{"compound": "InAlAsSb", "space_group": "P3m1", "method": "DFT (PBEsol)", "enthalpy of formation [eV/atom]": -0.2}
{"compound": "MgZnGe2O6", "space_group": "R3", "method": "DFT (PBEsol)", "m_e* [m0]": 0.28}
{"compound": "KGa3", "space_group": "Fm-3m", "method": "MACE-MPA-0 (machine-learned potential)", "enthalpy of formation [eV/atom]": 0.1}
{"compound": "TaWMo2S8", "space_group": "Pmm2", "system": "Cl at the S position (ClS) (next to 1 Mo and 2 W), 1 in 16", "method": "r2SCAN+SOC", "electronic density of states near the Fermi level (within about 0.4 eV) [states/eV per atom]": 0.298}
{"compound": "TaMoN2", "space_group": "P-3m1", "method": "DFT (PBE)", "electronic density of states near the Fermi level (within about 0.4 eV) [states/eV per atom]": 0.393}
{"compound": "YTaO4(010) slab", "space_group": "P2_1/c", "system": "9.9 Å film", "method": "RPBE", "electron affinity χ [eV]": 3.5}
{"compound": "MgCdSn2O6", "space_group": "R3", "system": "Cu substituting for Mg, 1 in 4", "method": "DFT (PBE)", "ΔE_sub [eV]": 5.3}
{"compound": "Sr2ZrSnO6", "space_group": "I4/m", "system": "Na at the Sr position (NaSr), 1 in 6", "method": "DFT (PBEsol)", "cell length a [Å]": 5.722, "c lattice constant [Å]": 8.248, "doped-site bond distance d_avg, averaged over the 8 nearest neighbours [Å]": 2.771, "relative change in volume per atom [%]": -0.039}
{"compound": "MgGeO3", "system": "(100) film, about 11 Å thick (on the ordered crystal's own axes), with Se for the outermost O", "method": "DFT (PBE)", "remark": "doubtful", "electronic density of states near the Fermi level (within about 0.2 eV) [states/eV per atom]": 0.113}
{"compound": "RuNi2Si6", "space_group": "Immm", "method": "DFT (PBEsol)", "electronic density of states near the Fermi level (within about 0.4 eV) [states/eV per atom]": 0.246}
{"compound": "CrB-type YSi", "method": "DFT (PBE)", "electronic density of states near the Fermi level (within about 0.2 eV) [states/eV per atom]": 0.535, "average v_F [10⁵ m/s]": 4.317}
{"compound": "PbMnCl2I2", "space_group": "P2/m", "method": "PBE+D3(BJ)", "average volume per atom [Å³/atom]": 32}
{"compound": "WMo6", "space_group": "C2/m", "system": "(001) surface, 10.4 Å film", "method": "DFT (PBE)", "surface energy [J m⁻²]": 3.1}
{"compound": "In(10-10) slab", "space_group": "P6_3/mmc", "system": "11.6 Å film", "method": "MACE-MPA-0 (machine-learned potential)", "surface energy [J m⁻²]": 0.3, "experiment": "In (I4/mmm): mean surface energy = 0.674 J/m² (high temperature, near melting point)"}
{"compound": "Cd2P3I(001) slab", "space_group": "C2/c", "system": "11.1 Å film", "method": "revPBE", "remark": "doubtful: it includes the strain energy of another functional's geometry", "surface energy [J m⁻²]": 0.6}
{"compound": "Na3AgIn2", "space_group": "Fd-3m", "method": "DFT (PBEsol)", "electronic density of states near the Fermi level (within about 0.4 eV) [states/eV per atom]": 0.338}
{"compound": "TiNbO4", "space_group": "I-4m2", "method": "DFT (PBEsol)", "total magnetic moment per atom [Bohr magnetons per atom]": 0.1}
{"compound": "PbF4", "space_group": "I4/mmm", "system": "2D slab, 1 layer", "method": "r2SCAN+rVV10", "calculated VBM–CBM gap [eV]": 3.3}
{"compound": "ordered PbS0.8Se0.2", "space_group": "Immm", "method": "revTPSS", "remark": "doubtful: it includes the strain energy of another functional's geometry", "enthalpy of formation [eV/atom]": -0.6}
{"compound": "ordered Al0.5Ga0.5N(11-20) slab", "space_group": "P3m1", "system": "7.9 Å film", "method": "PBE0@PBE", "electron affinity χ [eV]": 2.8}
{"compound": "Ru2CoCuAl2(100) slab", "space_group": "Cmmm", "system": "4.1 Å film", "method": "DFT (PBE)", "surface energy [J m⁻²]": 2.0}
{"compound": "Se2S", "space_group": "P1", "method": "HSE06@PBE", "calculated VBM–CBM gap [eV]": 1.6}
{"compound": "Li4BaSe2I2", "space_group": "P4/mmm", "system": "Bi at the Se position (BiSe), 1 in 8", "method": "DFT (PBEsol)", "remark": "doubtful: it includes the strain energy of another functional's geometry", "ΔE_sub [eV]": 3.4}
{"compound": "HfNb2TiC4(010) slab", "space_group": "C2/m", "system": "7.9 Å film", "method": "r2SCAN meta-GGA", "electronic density of states near the Fermi level (within about 0.2 eV) [states/eV per atom]": 0.300}